DFT results

## MgPt2P [No. 62]
DFT-r2SCAN results
density of states at the Fermi level with spin-orbit coupling: 0.22 per eV per atom
E_coh (SOC): 4.53 eV atom⁻¹

## La2Ga2Sn [No. 127]
DFT-r2SCAN results
volume per atom: 26.4 Å³ per atom

## NbNiAs2 [Pnma]
DFT-r2SCAN results
unscreened plasma frequency: 2.69 eV
Fermi-surface rms average of vF: 3.42 ×10⁵ m/s
product of electrical resistivity ρ and carrier mean free path λ: 25.0 ×10⁻¹⁶ Ω m²
smallest intraband plasma frequency: 2.36 eV
maximum Drude plasma frequency: 2.87 eV
resistivity–mean free path product along the best axis: 21.9 ×10⁻¹⁶ Ω m²

## GeIrSe [P21]
DFT-HSE06 results
calculated lowest direct bandgap: 1.52 eV
calculated energy gap including spin-orbit interaction: 1.26 eV
calculated min. direct gap (incl. SOC): 1.26 eV